Simulation summary

At the r2SCAN+D4 level, the rock-salt indium(III) nitride(001) surface (slab thickness = 9.3 Å) (remark: doubtful: it includes the strain energy of another functional's geometry) shows a surface energy γ of 1.19 J/m². According to r2SCAN meta-GGA, the (10-10) surface of Ti3Nb3Bi2 [R32] (10.8 Å film) (remark: doubtful: it includes the strain energy of another functional's geometry) has a surface energy γ of 1.50 J/m². According to vdW-DF2, the trigonal CoPdNi(11-20) surface [P3m1] (slab thickness = 6.5 Å) (remark: doubtful: it includes the strain energy of another functional's geometry) has a surface energy γ of 1.37 J/m². At the DFT-LDA level, the B2 MgAg(110) surface (slab thickness = 11.6 Å) (remark: doubtful: it includes the strain energy of another functional's geometry) shows a surface energy γ of 1.05 J/m². At the WC level, the rhombohedral elemental bismuth(0001) surface (slab thickness = 11.6 Å) (remark: doubtful: it includes the strain energy of another functional's geometry) shows a surface energy γ of 0.29 J/m². Measurements on Bi (phase not stated) find a mean surface energy of 0.5 J/m² (513 K). According to PW91, the orthorhombic GaAl2As3(100) surface [Imm2] (slab thickness = 8.0 Å) (remark: doubtful: it includes the strain energy of another functional's geometry) has a surface energy γ of 0.71 J/m². At the DFT (PBEsol) level, the orthorhombic TaMoC2(100) surface [Imm2] (slab thickness = 4.4 Å) shows a surface energy γ of 3.31 J/m². At the rev-vdW-DF2 level, the (001) surface of HfTa2C3 [Cmcm] (6.7 Å film) (remark: doubtful: it includes the strain energy of another functional's geometry) shows a surface energy γ of 1.96 J/m². At the PET-MAD-S 1.6 (machine-learned potential) level, the rhombohedral BaSrF4(11-20) surface [R-3m] (slab thickness = 4.3 Å) shows a surface energy γ of 0.50 J/m². According to rev-vdW-DF2, the (100) surface of PtNi2Al3 [Cmmm] (8.3 Å film) (remark: doubtful: it includes the strain energy of another functional's geometry) has a surface energy γ of 1.53 J/m². At the r2SCAN+D3(BJ) level, the orthorhombic GaAl2NAs2(100) surface [Imm2] (slab thickness = 7.6 Å) (remark: doubtful: it includes the strain energy of another functional's geometry) shows a surface energy γ of 0.84 J/m². At the DFT (PBE) level, the trigonal tellurium(0001) surface [P3_121] (slab thickness = 4.0 Å) shows a surface energy γ of 0.39 J/m².